CdSSn$_{4}$Te$_{4}$ in R3m by DFT (PBEsol) => ΔE$_{f}$ -0.31 eV per atom
PbCd3Te4 in Cm by PET-OMAD-S (machine-learned potential) => ΔE$_{f}$ -0.29 eV per atom
LaSc$_{3}$ in Cmmm by r2SCAN meta-GGA => ΔE$_{f}$ 0.08 eV per atom
Pb$_{3}$Se$_{4}$Zn in P4/mmm by MS-B86bl => ΔE$_{f}$ -0.36 eV per atom
GeHf in Cmcm by HSE06 hybrid DFT (remark: doubtful: it includes the strain energy of another functional's geometry) => ΔE$_{f}$ -0.70 eV per atom
RhTiZr in P4/nmm by r²SCAN-L => ΔE$_{f}$ -0.55 eV per atom
C$_{4}$F$_{12}$P$_{2}$ in P$\bar{1}$ by PET-MAD-S 1.6+D3(BJ) (machine-learned potential) => ΔE$_{f}$ -1.54 eV per atom
GaMg$_{3}$O in Pm$\bar{3}$m by r2SCAN meta-GGA => ΔE$_{f}$ -1.08 eV per atom
AlGaPSb in I2$_{1}$2$_{1}$2$_{1}$ by r²SCAN+SOC => ΔE$_{f}$ -0.36 eV per atom
AsRbZn in P$\bar{6}$m2 by HSE06 hybrid DFT => ΔE$_{f}$ -0.53 eV per atom
As$_{3}$Bi$_{2}$Ga$_{3}$In$_{2}$ in R3m by DFT (PBEsol) => ΔE$_{f}$ -0.07 eV per atom
Mo$_{2}$N in R$\bar{3}$m by RPA@r²SCAN => ΔE$_{f}$ -0.25 eV per atom [experiment: Mo2N (phase not stated): formation enthalpy -19.5 kcal/mol (298 K)]
O$_{4}$SiSr$_{2}$ in P2$_{1}$/m by HSE06 hybrid DFT => ΔE$_{f}$ -3.06 eV per atom [experiment: O4SiSr2 (phase not stated): formation enthalpy -2304.5 kJ/mol (298 K)]
ZrZn in Pm-3m by LDA+SOC => ΔE$_{f}$ -0.31 eV per atom
C$_{2}$GaV$_{4}$Zn in P$\bar{6}$m2 by DFT (PBEsol) => ΔE$_{f}$ -0.52 eV per atom
NSnZr$_{2}$ in R$\bar{3}$m by HSE06 hybrid DFT => ΔE$_{f}$ -1.14 eV per atom